Calculated properties

HfSiO₄ in I4₁/amd, #141, point defect Coᵢ | r2SCAN | d_min(Co–O), q = +3 1.88 Å | d_min(Co–O), q = +1 1.97 Å | d_min(Co–O), q = 0 1.91 Å | d_min(Co–O), q = -1 1.90 Å | d_min(Co–O), q = -3 1.93 Å
tetragonal P42/nmc phase of HfO₂ with selenium on 1.56% of the anion sites, Hf₃₂O₆₃Se supercell, zero stress | r2SCAN (remark: the same calculation in r2SCAN+rVV10 missed its lab check; the tetragonal cell is distorted, and is tetragonal only on average; the cell is held, and may deform if free) | mean static dielectric constant at fixed strain 27.5 | smallest principal component of the clamped static dielectric tensor 16.3 | median principal value of the static relative permittivity tensor, constant strain 26.6 | greatest principal value of the static relative permittivity tensor at zero strain change 39.8
amorphous In-Zn oxide (In:Zn = 1:1), In atom (neighbours O at 2.07, 2.07, 2.22 and 2.33 Å; H at 1.89 Å; nearest metal Zn at 3.08 Å; 1.89 Å from the defect) at an O vacancy holding two H (charge 0; as two H on metals; the missing O was bonded to 2 In and 2 Zn; nearest metals Zn at 2.0 Å, In at 2.1 Å, Zn at 2.5 Å, In at 2.7 Å and In at 3.4 Å) | r2SCAN ΔSCF (remark: not checked against measurements; a learned potential made the glass; the structure isn't a minimum in HSE06) | In 3d XPS binding energy shift vs. the mean over In atoms in the defect-free film 0.06 eV
SiI₂N(CH₃)₂* → N(CH₃)₂* + SiI₂* on HfSi(210) (Si-term., b < c < a) | harmonic transition-state theory on r2SCAN+rVV10//rev-vdW-DF2 (remark: the same calculation in rev-vdW-DF2 missed its lab check on barriers; only an estimate, as no saddle converged) | log₁₀ of the forward rate constant kf (s⁻¹) at 200 °C 8.3 | log₁₀ of the forward rate constant kf (s⁻¹) at 300 °C 9.0 | log₁₀ of the forward rate constant kf (s⁻¹) at 400 °C 9.5 | lg(k_rev/s⁻¹) at 300 °C, site-normalised, unit coverages 10.4
Cd-doped 4H-SiC (P6₃mc, 3.0×10²¹ cm⁻³, 6.25% of C sites substituted), neutral dopant superlattice, h site with 4 Si nearest neighbors, lattice fixed at the undoped r2SCAN value, 3m site | r2SCAN (remark: not checked against measurements; the structure may be peculiar to so small a cell; another form is close in energy, and other methods may prefer it) | stress-free strain along c 3.385 % | lattice strain perpendicular to the c axis upon cell relaxation 1.251 % | dopant lattice expansion coefficient β = (Δa/a)/N 6.49 Å3 | calculated ΔEg from dopant-induced strain only -0.105 eV
clean β-Ga₂O₃(010) surface, Si atom (in Cl2Si; bonded to 2 Cl, and to 2 O of the surface) of reacted SiCl4 (split into Cl2Si (on O) and 2 × Cl (on Ga)), surface concentration Γ = 0.73 nm⁻² | PBEsol ΔSCF on r2SCAN+rVV10 geometries (remark: not checked against measurements; the surface is metastable, as it has a lower form; other products may be lower) | ΔBE(Si 2p3/2) vs. gas-phase SiCl₄ (reference Si bonded to 4 Cl) -1.51 eV
a-ZrSiO₄, reaction Zr-O + NH3 → Zr-NH2 + H-O of one molecule with one Zr-O bond, d(Zr–O) = 2.19 Å, chosen as typical, attacked ZrO_7 site, leaving O coordinated by 1 Si and 2 Zr (102°, 105° to the bond), molecule beside the bond, unreacted | r2SCAN+rVV10 (remark: a learned potential made the glass; other bonds change too) | Bader effective charge of the Zr being attacked 2.61 e | QTAIM charge of the leaving O atom -1.49 e | QTAIM charge of the molecule's N atom -1.33 e | atoms-in-molecules (AIM) net charge of the transferred hydrogen 0.45 e
rhombohedral LaAlO₃ in R3̄c, #167, F_O–Mg_Al, lowest formation energy configuration for each q | HSE06 (remark: rough, as the host's stress is far from linear; the supercell may bias an open shell's anisotropy; it may have changed its form; not checked against measurements) | change in defect formation energy at -2% biaxial strain in the (001) plane for charge state +1, with the Fermi level at the VBM 392 meV
gaseous NbO(OMe), name: methoxooxoniobium | binary-encounter-Bethe (BEB) theory on G0W0 levels//ωB97X-D3(BJ) (remark: not checked against measurements) | σ_ion (total, electron impact, 8 eV) 0.156 Å² | σ_ion (total, electron impact, 10 eV) 0.686 Å² | σ_ion (total, electron impact, 12 eV) 1.31 Å² | σ_ion (total, electron impact, 15 eV) 2.84 Å² | σ_ion (total, electron impact, 20 eV) 5.37 Å² | σ_ion (total, electron impact, 30 eV) 8.70 Å²
As_Si at the coincidence-site-lattice interface between Si-terminated NiSi₂(111) and N-terminated TiN(111), area per solute 0.88 nm², supercell with 7:12 surface cells, rotation angle 10.9°, in-plane strains in TiN of -2.8% and -2.8% | r2SCAN (remark: this method missed its lab check; an idealized interface, with no sites tried inside the TiN; the conductor would break within itself first; the fracture surfaces are metastable) | free-surface minus interface segregation energy per solute atom (Rice-Wang, negative = embrittling), with the solute on the NiSi₂ fracture surface -1.41 eV | change in work of separation per unit area, solute on the NiSi₂ fracture surface -0.26 J m⁻²
SiH(NMe2)3 adsorbed on hydroxylated monoclinic HfO2(001), with 7.6 bridging OH per nm², associative (non-dissociative) adsorption at 0.95 nm⁻² | r2SCAN+rVV10 (remark: not checked against measurements) | electronic adsorption energy ΔE_ads, exothermic negative -1.11 eV
In-Ga-O in the amorphous phase (In:Ga at. ratio 2:1), Ga atom (bonded to 5 O at 1.84 to 2.06 Å), sample 6, generated by quenching, no defect introduced | r2SCAN with semicore states (remark: such values missed their lab check; a learned potential made the glass) | quadrupole interaction constant C_Q of the ⁷¹Ga nucleus 14.4 MHz
HfO₂:(Y,Ta) in the polar Pca2₁ phase, on 6.25% and 6.25% of cation sites respectively, epitaxially strained to the (001) plane of the polar phase at -2% biaxial strain, in its own lowest-energy orientation, single Hf₂₈Y₂Ta₂O₆₄ SQS | PBEsol (remark: not checked against measurements) | minimum pseudocubic lattice parameter 4.929 Å | bpc (apc ≤ bpc ≤ cpc) 5.130 Å | largest pseudocubic lattice parameter 5.253 Å
copper at the (001) twist boundary (Σ5) of fcc aluminum, occupying Al lattice sites, 2.51 solutes per nm² | PBEsol + Landauer transport (remark: the same calculation in r2SCAN missed its lab check on pure metals' clean boundaries; the solute changed the boundary's structure; may not be converged) | ΔRA relative to the clean boundary 0.009 fΩ m² | specific resistance 0.232 fΩ m² | mean probability of electron backscattering at the interface 26.3 % | Landauer conductance per unit area 1.136 ×10¹⁵ S/m²
amorphous Ga-Zn oxide (Ga:Zn = 1:1), O atom (of a hydroxyl; neighbours Ga at 1.87 Å (which has 4 O), Zn at 2.10 Å (4 O); H at 0.961 Å; 0.96 Å from the defect) at interstitial H (charge -1; as a hydroxyl; nearest metals Ga at 2.4 Å, Ga at 2.6 Å, Zn at 2.7 Å, Ga at 2.8 Å and Ga at 2.8 Å) | LAK ΔSCF on r2SCAN geometries (remark: a learned potential made the glass; metals trap two of the electrons; without the cell's charged background, about 0.2 eV higher per unit of positive charge) | O 1s XPS binding energy shift vs. the mean over O atoms in the defect-free film 1.52 eV
a Ga dangling bond (backed by three N) near the interface of SiO2 on the polar faces of GaN, 0.7 Å into the GaN from interface 1, the Ga face, (0001), of GaN against SiO2, total charge 0, reaction: among the atoms of Ga-H + H′2, a step that breaks Ga-O, Ga-H and H-H and forms Ga-H and H-H | HISS + transition-state theory with a kT/h prefactor (remark: one path at one site in one model; a more direct path may be much lower; the products have a lower arrangement; not checked against measurements) | log10 of the ZPE-corrected reverse rate constant in s⁻¹ at 125 °C 8.2 | log10 of the ZPE-corrected reverse rate constant in s⁻¹ at 400 °C 10.3